Simulation summary

[r2SCAN on HSE06 geometries] HZO (HfZrO₄) in No. 7, H–H defect pair (Hᵢ–Hᵢ), polar orthorhombic phase, Hf and Zr in alternate (001) planes, charge -1, spin 1/2, about C1 symmetry (remark: this charge is never the stable one): summed spin population Σρ(H) = 0.29 electrons, summed spin population Σρ(Hf) = 0.05 electrons, summed spin population Σρ(O) = 0.20 electrons, summed spin population Σρ(Zr) = 0.46 electrons
[r2SCAN+rVV10//rev-vdW-DF2] RhF₅(ads) on RhAl(110) with Al/Rh termination (remark: the same calculation in rev-vdW-DF2 missed its lab check): E_ads (negative if bound) = -7.86 eV, formation energy relative to Rh(s), HF(g) and H₂(g) = -1.29 eV
[HSE06] c-silicon, As-vacancy complex (AsSi–VSi), net spin 0 μB at charge +1 and 1 μB at charge 0 (remark: other motions may carry the capture; such barriers missed their lab check, and real ones can be far lower): Marcus barrier for conduction-band electron capture by the +1 charge state = 1.11 eV
[one-shot HSE06 on r2SCAN+rVV10 orbitals and geometries] substrate-free ZrO₂ film 5 cation layers thick, cut parallel to the (101) plane of the tetragonal P42/nmc crystal, indexed on a 3.6 × 3.6 × 5.2 Å cell, with 3 H2O taken up on each face per 45 Å² cell (remark: not checked against measurements; sensitive to the arrangement of H): ionisation energy change ΔIE from the bare film (bulk band-edge reference, two-face average) = -1.09 eV
[PBEsol on r2SCAN+rVV10 geometries] orthorhombic (Pca2_1) Hf₀.₅Zr₀.₅O₂(001) ferroelectric capacitor with W(110) electrodes at zero bias, 8 cation planes thick, ordered alloy, bcc W strained to fit the film, abrupt single-domain model, polarization counted from cubic fluorite, with 1/2 O removed for each outermost cation at its top interface, polarized toward the top interface (remark: not checked against measurements): out-of-plane internal field E_int in the film (positive if parallel to the polarization) = -2.3 MV/cm
[scalar-relativistic r2SCAN] aluminum–strontium neutral-atom pair in isolation, lowest electronic state found, head-on collision, by centre-of-mass energy (remark: not checked against measurements): r_min at 1 eV = 2.246 Å, r_min at 3 eV = 2.024 Å, r_min at 10 eV = 1.669 Å, r_min at 30 eV = 1.350 Å, r_min at 100 eV = 1.021 Å, r_min at 300 eV = 0.733 Å
[CCSD(T)//ωB97X-D3(BJ)] polar dissociation of an isolated SiClBr₃ molecule to SiBr₃⁺ and Cl⁻ by electron impact (remark: not checked against measurements): reaction threshold energy from thermochemistry at 0 K = 8.55 eV
[PBE0-D3(BJ)//ωB97X-D3(BJ)] post-reaction complex in the gas-phase reaction of Si(OCH₃)₃(CH₂CH₂CH₃) with Si(O)(OSiH₃)₃ to give Si(OCH₃)₃(CH₂CHCH₃) and Si(OH)(OSiH₃)₃, doublet; second reactant: a molecular model of a non-bridging oxygen, which is an Si-O radical; surface modeled: silica (remark: not checked against measurements): H_rel (298 K, separated reactants as zero) = -162.7 kJ/mol
[r²SCAN] copper dialuminide (CuAl₂) in No. 140, S hopping between interstitial positions (remark: not checked against measurements): diffusion barrier along [001] without ZPE correction = 1.27 eV, ZPE-corrected diffusion barrier along [001] = 1.25 eV
[rev-vdW-DF2] solid Co(C15H27Si)(C6H10) (C15H27Si has SMILES Cc1c(C)c([Si](C)(C)C(C)(C)C)[c-](C)c1C, C6H10 has SMILES C=C(C)C(=C)C), molecular crystal, space group P-1, 2 formula units per primitive cell, hypothetical packing copied from the Rh analogue: mass density = 1.219 g/cm³
[ωB97M-V/C-PCM//B3LYP-D4] H₃PO₄ attack on a SiF₃-OSi(OH)₃ cluster representing SiO₂ with Si–O bond rupture in aqueous medium, 3 further explicit waters, etchant at 1 mol/L, associative path (remark: this method missed its lab check): G_rel of the 4th TS (H transfer, 25 °C, zero at separated reactants) = 42.6 kJ/mol, Gibbs free energy of the fourth intermediate (adduct) relative to the separated reactants at 25 °C = 43.4 kJ/mol, G(TS5, Si–O cleavage) − G(separated reactants) at 25 °C = 48.8 kJ/mol, Gibbs free energy change from the separated reactants to the product complex at 25 °C = 16.2 kJ/mol
[r2SCAN+rVV10] a single Ru adatom on Rh(110) (remark: this method missed its lab check on barriers; functionals disagree on its spin; the slab's magnetism may be an artefact): ΔE_hop, easy direction = 0.642 eV, surface migration energy by the hopping mechanism, second easiest direction = 1.672 eV, exchange-mechanism migration barrier of the adatom at the surface = 0.763 eV